Simulation summary

According to r2SCAN+rVV10, the reaction O-H* + HfCp2Cl2 → O-Hf(C5H5)Cl2* + CpH (HfCp2Cl2 = dichlorobis(cyclopentadienyl)hafnium) at a full inhibitor layer of acetic acid (bound by AcOH + OH* → C2H3O2* + H2O; 3.4 per nm²), less one molecule per cell, on amorphous SiO2 with 4.1 OH per nm² (1.45 nm² cell) (remark: one patch of a glass that a learned potential made; the slab has a lower form) has a reacting H-C distance at the transition state of 1.39 Å, a reacting Hf-O distance at the transition state of 2.18 Å, a reacting O-H distance at the transition state of 1.27 Å, a reacting Hf-C distance at the transition state (shortest of 5) of 2.50 Å and a reacting Hf-C distance at the transition state (longest of 5) of 3.63 Å.